InSb$_{2}$Se, sheet, parallel bilayer, Sb-on-In stacking; DFT (LDA) (remark: doubtful); work function: 5.36 eV
ZnSnO3, sheet, two layers, parallel, O over Zn; DFT (LDA) (remark: doubtful); work function: 5.35 eV
TaSe$_{2}$, sheet, two stacked monolayers, same orientation, selenium above deeper-lying selenium; HSE06+D3(BJ); work function: 4.76 eV
TaNbCSe$_{2}$, sheet, parallel bilayer, Se-on-Nb stacking; rev-vdW-DF2 (remark: doubtful); work function: 5.20 eV
Ni2AsSe2, sheet, two layers, parallel, Se over As; rev-vdW-DF2; work function: 5.41 eV
Mn$_{2}$Ga$_{2}$Se$_{5}$, sheet, two stacked monolayers, same orientation, selenium above deeper-lying selenium; BEEF-vdW; work function: 4.31 eV
TaS2, sheet; rev-vdW-DF2; work function: 6.12 eV
Co$_{2}$AsTe$_{2}$, sheet, bilayer, 0° twist, Te atop Te; r2SCAN+rVV10; work function: 4.78 eV
ErHCl, sheet, two layers, parallel, Cl over H; r2SCAN+D3(BJ) (remark: doubtful); work function: 4.02 eV
InGaSSe2, sheet, two layers, turned 180°, Se over Ga; LAK (remark: doubtful: the k-mesh, or the interpolation on it, may be too coarse); work function: 3.70 eV
InSb$_{2}$Te$_{4}$, sheet, 180°-twisted bilayer with Te directly above non-interfacial Te; rev-vdW-DF2; work function: 4.85 eV
NiTe, sheet, two stacked monolayers, same orientation, tellurium above deeper-lying tellurium; DFT-r2SCAN; work function: 4.74 eV
Ni$_{2}$SnTe$_{2}$, sheet, two monolayers stacked with a 180° twist, tellurium above nickel; TM; work function: 4.88 eV
HfBiTe, sheet, bilayer, 0° twist, Te atop Te; HSE06+D3(BJ) (remark: doubtful); work function: 4.66 eV
FeCl2, sheet, two layers, turned 180°, Cl over Cl; HSEsol (remark: doubtful: this k-mesh is coarse for a metal); work function: 5.54 eV
ordered GeSe$_{0.5}$Te$_{0.5}$, sheet, two monolayers stacked with a 180° twist, selenium above deeper-lying germanium; rev-vdW-DF2 (remark: doubtful); work function: 3.74 eV
Mn$_{2}$SSe$_{2}$, sheet, double layer, interlayer rotation 180°, Se–Se eclipsed across the interface; r2SCAN+rVV10; work function: 5.67 eV
GeSb$_{2}$Se$_{4}$, sheet, two stacked monolayers, same orientation, selenium above deeper-lying selenium; r2SCAN+rVV10 (remark: doubtful: the k-mesh, or the interpolation on it, may be too coarse); work function: 5.68 eV
Ni$_{3}$GeTe$_{2}$, sheet, double layer, interlayer rotation 180°, Te–Te eclipsed across the interface; r2SCAN+rVV10; work function: 4.39 eV
PbSnSe$_{2}$, sheet, parallel bilayer, Pb-on-Sn stacking; r2SCAN+rVV10 (remark: doubtful); work function: 5.41 eV
PbZnSe$_{2}$, sheet, bilayer, 0° twist, Se atop Se; mBEEF (remark: doubtful); work function: 2.71 eV
Ni$_{3}$GaTe$_{2}$, sheet, double layer, interlayer rotation 180°, Te–Te eclipsed across the interface; r2SCAN+D3(BJ); work function: 4.37 eV
In2O, sheet, two layers, turned 180°, In over In; r2SCAN+D3(BJ); work function: 4.24 eV
Ti$_{2}$PSe$_{2}$, sheet; TM; work function: 5.32 eV
SnHgSe$_{2}$, sheet, parallel bilayer, Se-on-Sn stacking; r2SCAN+D3(BJ) (remark: doubtful); work function: 4.23 eV
ordered Sn$_{0.5}$Ge$_{0.5}$Te, sheet, parallel bilayer, Sn-on-Te stacking; rev-vdW-DF2 (remark: doubtful); work function: 4.95 eV
MnSeTe, sheet, two layers, parallel, Se over Mn; DFT (LDA) (remark: doubtful); work function: 4.85 eV
Ta$_{2}$CSeTe, sheet, parallel bilayer, Te-on-Ta stacking; r2SCAN+D3(BJ) (remark: doubtful); work function: 5.12 eV
CoSe, sheet; rVV10; work function: 4.54 eV
NbSeTe, sheet, parallel bilayer, Se-on-Nb stacking; r2SCAN+D3(BJ) (remark: doubtful); work function: 5.18 eV